Computed values

| Formula | Space group | Case | Method | Remark | Result |
|---|---|---|---|---|---|
| amorphous InGaZnO4 (cooled at 270 K/ps) | - | Zn atom (bonded to 4 O at 1.94 to 2.02 Å), defect-free, quenched sample 6 | r²SCAN with semicore states | such values missed their lab check; a learned potential made the glass; the sign means little, as η is near 1 | quadrupole coupling C_Q of ⁶⁷Zn -18.5 MHz |
| SiH3 adsorbed on Si(100)-(2×1) with one OH and one H per dimer, all OH on the same side of the row | - | non-dissociative adsorption, θ = 0.85 nm⁻² | ωB97M-V//r²SCAN+rVV10 | not checked against measurements; at best metastable, as a reacted form is lower in r2SCAN+rVV10; a bond of the surface opens | adsorption energy (negative if bound) -0.87 eV |
| gas-phase dissociation InCl3(OMe2)⁻ → InCl2(OMe2) + Cl⁻ | - | - | ωB97M-V//ωB97X-D3(BJ) | not checked against measurements | dissociation energy at 0 K 1.93 eV |
| [Ru(NO3)(H2O)5]⁺ in aqueous solution | - | octahedral, singlet, ligand bound by 1 O; ligand, in any protonation state: nitrate | ωB97M-V/SMD//B3LYP-D4 with no outer waters | - | HOMO energy -8.237 eV; LUMO energy (may be a diffuse state) 0.450 eV; continuum solvation energy -381.6 kJ/mol; dipole moment (about the center of mass) 16.44 D |
| CH2CHCHCH2O* → CH2CHCHCHO* + H* on Ir(211) | - | - | non-spin-polarized r²SCAN+rVV10//rev-vdW-DF2 | the same calculation in rev-vdW-DF2 missed its lab check; these minima needn't be the lowest | forward barrier from the local minimum just before the transition state 0.552 eV; reverse barrier from the local minimum just after the transition state 0.666 eV |
| AlMe3 adsorbed on bare RuAl(110) | - | coverage 1.00 per nm², intact | r²SCAN+rVV10 | some Bader basins are ill defined | net Bader charge on the adsorbate 0.33 e |
| the Σ29 (520)[001] symmetric tilt grain boundary in fluorite NiSi2 | - | - | DFT (r2SCAN) | a lower structure may exist; may depend on the cell's size | radius of the largest interstitial hole, to the nearest nucleus 2.59 Å |
| gas-phase dissociation SiH3(NEt2) → SiH3 + NEt2 | - | - | r²SCAN-D4//ωB97X-D3(BJ) | not checked against measurements | bond dissociation energy at 0 K 3.38 eV |
| the gas-phase reaction Ir(hfac)(C2H4)2 → Ir(C2H4)2 + hfac | - | hfac: hexafluoroacetylacetonato | PBE0-D3(BJ) | not checked against measurements | bond dissociation enthalpy at 298 K 387.0 kJ/mol; reaction entropy at 298 K and 1 bar 226 J/(mol K) |
| gas-phase reaction IrCp(CO)(SMe2) → IrCp(CO) + Me2S | - | - | a collision-limit estimate on ωB97M-V//PBE0-D3(BJ) | not checked against measurements; a ground state's spin is unsure | log10 of an upper bound on the high-pressure rate constant in s⁻¹ (200 °C) -2.4; log10 of an upper bound on the high-pressure rate constant in s⁻¹ (300 °C) 1.4; log10 of an upper bound on the high-pressure rate constant in s⁻¹ (400 °C) 4.2 |
| substitutional P at the Ta site 4.0 Å below the Al-terminated Al3Ta(110) surface | - | P displaced from the lattice site after relaxation | r²SCAN+rVV10 on rescaled rev-vdW-DF2 geometries | the same calculation in rev-vdW-DF2 missed its lab check on pure metals | substitution energy (P taken from gaseous PH3 minus 3/2 H2, Ta returned to solid Ta) 2.31 eV |
| a-SiO2 surface covered with fluorine at 4.1 atoms/nm² | - | reaction Ru(tmm)(CO)3 → Ru(tmm)(CO)2* + CO (Ru(tmm)(CO)3 = tricarbonyl(trimethylenemethane)ruthenium), surface cell area 1.45 nm² | HSE06-D3(BJ)//r²SCAN+rVV10 | r2SCAN+rVV10 missed its lab check on barriers; a lower path may exist; one patch of a glass that a learned potential made; the slab has a lower form | activation barrier (from the adsorbed state) 2.16 eV; transition-state energy (relative to the separated reactants) 1.38 eV |
| isolated neutral Ga–Hf atom pair | - | lowest-lying state found, measured from the free-atom dissociation limit | scalar-relativistic LDA | not checked against measurements; lacks spin-orbit coupling, which matters here | interaction energy (1.6 Å apart) 10.20 eV; interaction energy (1.8 Å apart) 3.172 eV; interaction energy (2 Å apart) -0.188 eV; interaction energy (2.2 Å apart) -1.711 eV; interaction energy (2.4 Å apart) -2.457 eV |
| HF2⁻ attack on a Ge(SiH3)3-SiH3 cluster representing SiGe with Ge–Si bond rupture in aqueous medium | - | adduct-free direct pathway, 1 M etchant, 3 added explicit waters | ωB97M-V/SMD//B3LYP-D4 | this method missed its lab check | electronic energy of the reactant complex relative to the separated reactants -21.3 kJ/mol; electronic energy of the transition state relative to the separated reactants (Si-F forms, Ge-F forms, Ge-Si breaks and H transfer) 126.4 kJ/mol; electronic energy of the product complex relative to the separated reactants -18.0 kJ/mol |
| elementary reaction chain-C6* → CCCCC* + C* over Rh(211) | - | chain-C6: a chain of bare carbon atoms | RPBE//rev-vdW-DF2 | - | activation barrier from the adsorbed reactant 1.12 eV |
| gas-phase dissociation V(OMe)3⁻ → V(OMe)2⁻ + OCH3 | - | - | ωB97M-V//ωB97X-D3(BJ) | not checked against measurements | dissociation energy at 0 K 3.76 eV |
| Ni at the Σ5 (310)[001] symmetric tilt grain boundary in fcc Cu | - | substitutional at Cu site, 2.47 solute atoms/nm² | r²SCAN + Landauer transport | this method missed its lab check on pure metals' clean boundaries; the solute hardly binds there; the solute's site lies off the boundary plane | specific resistance added to the clean boundary's 0.040 fΩ m²; specific resistance 0.193 fΩ m²; mean electron reflection probability 18.1 %; Landauer conductance per area 0.9368 ×10¹⁵ S/m² |
| CH3CH2CH2* → CH3CH2CH* + H* on Mo(110) | - | - | rev-vdW-DF2 | - | C-H distance in the transition state (breaking bond) 1.66 Å; magnitude of the transition state's imaginary frequency (rigid slab) 932 cm-1; net Bader charge on the adsorbate in the transition state -0.78 e; zero-point correction to the forward barrier -0.16 eV |
| monoclinic HfO2 | No. 14 | hydrogen interstitial next to sulfur substituting for oxygen (H_i–S_O), charge -1, on the O site with 3 Hf at 2.04 to 2.14 Å, atom: Hf with 1 H at 1.91 Å, 6 O at 2.04 to 2.38 Å and 1 S at 2.38 Å, 1.9 Å from the defect | DFT (r2SCAN) | - | Bader charge of Hf (ground state) 2.46 e; change in the Bader charge of Hf (from the perfect crystal) -0.19 e |
| gaseous SiH3(NEtMe) | - | name: (ethylmethylamino)silane | binary-encounter-Bethe (BEB) theory on Hartree-Fock orbitals with an ωB97M-V threshold | not checked against measurements | electron-impact ionization rate coefficient (Maxwellian electrons, kT = 2 eV) 3.9e-16 m³/s; electron-impact ionization rate coefficient (Maxwellian electrons, kT = 3 eV) 2.8e-15 m³/s; electron-impact ionization rate coefficient (Maxwellian electrons, kT = 5 eV) 1.8e-14 m³/s; electron-impact ionization rate coefficient (Maxwellian electrons, kT = 10 eV) 9.7e-14 m³/s |
| bare Ru(0001) | - | Si atom (in C8H20N2Si; bonded to 2 N, and to 2 Ru of the surface) of reacted SiH2(NEt2)2 (split into C8H20N2Si (on Ru) and 2 × H (on Ru)), coverage 0.63 per nm² | RPBE ΔSCF on r²SCAN+rVV10 geometries | not checked against measurements; other products may be lower | core-level Si 2p3/2 binding-energy shift (relative to Si bonded to 2 H and 2 N in gaseous SiH2(NEt2)2, after adding the adsorbate-free surface's work function) -0.89 eV |
| the gas-phase reaction HfI4 + SiH(NH2)3 → HfHI3 + SiI(NH2)3 | - | second reactant: a molecular model of a hydride on nitride; surface modeled: silicon nitride | PW6B95-D3(BJ)//ωB97X-D3(BJ) | not checked against measurements; the saddle lies below the separated products; another of the model's groups binds in the highest saddle, which may lie too low | activation enthalpy at 298 K (from separated reactants, singlet path) -5.8 kJ/mol |
| isolated neutral Ti–Cu atom pair | - | lowest-lying state found, unrestricted orbitals | scalar-relativistic MP2 | less sure, as one determinant describes the pair poorly; unlike r2SCAN's | net number of unpaired spins (1.2 Å apart) 1 |
| gas-phase reaction Al(iPr)3 → AlH(iPr)2 + propene | - | - | PBE0-D3(BJ) | the same calculation in ωB97M-V missed its lab check; the saddle lies below the separated products | activation enthalpy at 298 K (one step) 108.1 kJ/mol; activation entropy at 298 K and 1 bar (one step) -23 J/(mol K) |
| isolated neutral Kr–Sb atom pair | - | lowest-lying state found, unrestricted orbitals | scalar-relativistic LDA | unlike r2SCAN's | net number of unpaired spins (0.4 Å apart) 1; net number of unpaired spins (0.7 Å apart) 1; net number of unpaired spins (2.6 Å apart) 1 |
| gaseous C2F3I⁻ | - | doublet, anion of: trifluoroiodoethylene | ωB97X-D3(BJ) | - | least positive Hirshfeld charge on one F atom -0.12 e; most positive Hirshfeld charge on one F atom -0.10 e; least positive Hirshfeld charge on one C atom -0.16 e; most positive Hirshfeld charge on one C atom 0.01 e; Hirshfeld charge on the I atom -0.51 e; lowest Hirshfeld spin population on one F atom -0.01 |
| gas-phase dissociative electron attachment e⁻ + AlMe2(OH) → AlMe2⁻ + OH | - | - | ωB97M-V//ωB97X-D3(BJ) | not checked against measurements | thermochemical threshold energy at 0 K 4.75 eV |
| gas-phase reaction CH3C(CH3)NCCH → CH3C(CH2)NCCH + H | - | - | ωB97M-V//PBE0-D3(BJ) | - | reaction enthalpy at 298 K 362.5 kJ/mol |
| a-InZnO (In:Zn = 2:1) | - | O atom (bonded to 1 In and 3 Zn at 1.91 to 2.13 Å), non-defective cell, melt-quench realization 2 | LAK on r²SCAN geometries | such values missed their lab check; a learned potential made the glass | quadrupole coupling C_Q of ¹⁷O 1.20 MHz |
| amorphous Al2O3 with 7.2 OH per nm² | - | Mo(CO)6 adsorbed on a full inhibitor layer of methanesulfonic acid (bound by MeSO3H + OH* → CH3SO3* + H2O; 3.6 per nm²), 1.11 nm² cell, gas at 10 Pa | transition-state theory on r²SCAN+rVV10 | not checked against measurements; one patch of a glass that a learned potential made; the slab has a lower form; with estimated vibrations | log10 of the equilibrium fractional coverage by the intact molecule, ignoring reactions (250 °C) -8.4 |
| one Ni atom on free-standing monolayer 1H-TaS2 with two S vacancies, one in each face and as close as they can be | - | - | rev-vdW-DF2 | not checked against measurements | barrier to pass through the sheet from where it lands 0.85 eV |
| gas-phase dissociative ionization e⁻ + BMe2(NSi2H6) → BMe2 + NSi2H6⁺ (rearranged) + 2 e⁻ | - | - | PBE0-D3(BJ)//ωB97X-D3(BJ) | not checked against measurements | thermochemical threshold energy at 0 K 11.45 eV |